Relaxed structures from a DFT study of the aqueous cleavage of the Si-N bond of Si(NHSiH3)2(NH2)-NH2 (a cluster model of silicon nitride) by HO2⁻ (keeping its O-O bond); 3 further explicit waters

They can include metastable forms and fragments. Learned potentials proposed many of the starting structures.

The reactants' complex (19 H, 4 N, 5 O and 3 Si atoms, charge -1, singlet), relaxed in B3LYP-D4 in a continuum of water:
31
pbc="F F F"
N 0.626 -1.187 1.859
Si -0.479 -0.502 0.723
N 0.109 0.872 -0.135
Si 0.166 2.502 0.441
N -1.87 0.047 1.581
Si -2.455 -0.481 3.12
N -0.654 -1.736 -0.481
O 2.194 -0.285 -1.847
O 1.736 -1.667 -2.047
O -1.388 1.064 -2.685
O 1.111 0.878 -3.874
O 3.224 -0.521 0.595
H 0.712 -0.781 2.789
H 0.717 -2.2 1.914
H 0.881 0.608 -0.778
H 0.759 2.628 1.802
H -1.196 3.091 0.502
H 0.992 3.296 -0.502
H -2.498 0.673 1.073
H -2.659 -1.954 3.175
H -3.754 0.191 3.371
H -1.515 -0.135 4.218
H -0.826 -2.686 -0.151
H -1.307 -1.534 -1.239
H 0.914 -1.718 -1.49
H -1.054 1.008 -1.765
H -0.557 0.993 -3.213
H 1.573 0.413 -3.084
H 1.201 0.269 -4.621
H 2.89 -0.405 -0.345
H 2.407 -0.741 1.095

The products' complex (19 H, 4 N, 5 O and 3 Si atoms, charge -1, singlet), relaxed in B3LYP-D4 in a continuum of water:
31
pbc="F F F"
N -1.108 -1.228 0.039
Si 0.438 -0.017 0.589
N 1.467 -1.424 0.697
Si 3.151 -1.356 1.046
N -0.483 0.476 1.99
Si 0.051 1.653 3.126
N -2.475 -0.75 -3.259
O 1.854 0.997 1.224
O 2.219 2.037 0.274
O -2.08 1.749 -1.299
O 0.315 0.814 -0.804
O 0.338 -0.694 -3.019
H -1.946 -0.67 -0.147
H -0.888 -1.711 -0.836
H 1.085 -2.354 0.537
H 3.654 -2.756 0.897
H 3.955 -0.529 0.109
H 3.505 -0.949 2.433
H -0.639 -0.776 -3.178
H -1.09 1.852 4.073
H 0.346 2.992 2.552
H 1.209 1.253 3.97
H -2.686 0.038 -2.64
H -2.918 -0.554 -4.159
H -2.331 2.271 -0.524
H -1.366 -1.944 0.723
H -2.947 -1.57 -2.871
H -1.148 1.409 -1.091
H 1.529 1.812 -0.433
H -1.394 0.062 2.175
H 0.384 -0.132 -2.194

An intermediate (19 H, 4 N, 5 O and 3 Si atoms, charge -1, singlet), relaxed in B3LYP-D4 in a continuum of water:
31
pbc="F F F"
N -1.054 -2.801 0.704
Si -0.247 -0.98 0.092
N 0.486 -1.832 -1.248
Si 1.069 -1.066 -2.675
N -1.89 -0.407 -0.075
Si -2.342 1.215 -0.434
N 0.545 -0.931 1.65
O 0.297 0.608 -0.44
O 1.577 1.104 0.068
O 0.791 2.842 1.792
O -0.696 0.994 3.295
O 2.319 2.702 -1.817
H -1.693 -3.2 0.01
H -0.337 -3.511 0.88
H 0.427 -2.847 -1.299
H 1.404 -2.155 -3.638
H 2.307 -0.266 -2.491
H 0.073 -0.189 -3.348
H -2.662 -1.07 -0.045
H -1.952 1.712 -1.782
H -1.901 2.222 0.563
H -3.837 1.231 -0.415
H 0.78 -1.802 2.12
H 1.37 -0.328 1.615
H -0.357 0.221 2.769
H 1.128 2.15 1.105
H 1.587 3.158 2.242
H -0.227 1.745 2.865
H -1.587 -2.703 1.573
H 2.593 2.133 -2.551
H 2.026 2.049 -1.083

An intermediate (19 H, 4 N, 5 O and 3 Si atoms, charge -1, singlet), relaxed in B3LYP-D4 in a continuum of water:
31
pbc="F F F"
N -1.033 0.821 1.76
Si -0.408 -0.08 0.387
N 0.751 -1.074 1.348
Si 2.361 -1.453 0.905
N -1.271 -1.458 -0.285
Si -1.055 -3.064 0.321
N -1.558 1.145 -0.762
O 0.825 1.045 -1.848
O 0.949 0.495 -0.495
O 0.885 3.546 -1.206
O 0.186 -1.271 -2.958
O 0.247 3.39 1.527
H -0.831 0.455 2.689
H -1.991 1.166 1.739
H 0.511 -1.271 2.318
H 3.346 -0.336 0.995
H 2.86 -2.502 1.846
H 2.47 -2.017 -0.465
H -2.147 -1.313 -0.787
H -1.238 -3.22 1.788
H 0.238 -3.687 -0.054
H -2.124 -3.884 -0.324
H -1.002 1.238 -1.629
H -2.5 0.816 -0.984
H 0.486 3.443 0.573
H 1.792 3.863 -1.325
H 0.897 2.569 -1.506
H -0.32 -1.581 -2.183
H 0.484 -0.362 -2.648
H -0.161 2.494 1.633
H -1.649 2.086 -0.372

An intermediate (19 H, 4 N, 5 O and 3 Si atoms, charge -1, singlet), relaxed in B3LYP-D4 in a continuum of water:
31
pbc="F F F"
N 0.468 -1.245 1.803
Si 0.132 -0.535 0.221
N -0.36 1.138 0.08
Si -1.884 1.657 -0.52
N -1.551 -1.192 0.008
Si -2.73 -1.541 1.193
N 0.76 -1.367 -1.207
O 1.92 0.269 0.41
O 2.903 -0.741 0.766
O 2.65 1.539 -1.898
O 0.545 0.295 -3.392
O 2.132 1.93 2.509
H -0.124 -1.992 2.157
H 0.711 -0.616 2.568
H 0.347 1.868 0.152
H -1.786 3.137 -0.693
H -2.247 1.102 -1.855
H -3.04 1.417 0.382
H -1.808 -1.469 -0.939
H -2.529 -2.845 1.899
H -4.083 -1.603 0.573
H -2.751 -0.511 2.265
H 0.313 -2.255 -1.429
H 1.77 -1.494 -1.242
H 2.332 -1.32 1.333
H 1.95 1.226 -2.508
H 2.435 1.075 -1.05
H -0.302 0.762 -3.341
H 0.544 -0.33 -2.6
H 2.03 1.328 1.721
H 1.252 2.315 2.633
